DFT results

LaY2Ni9 in R-3m, (0001) surface, ending in half a plane of Ni over Y; r²SCAN; surface energy 1.71 J/m²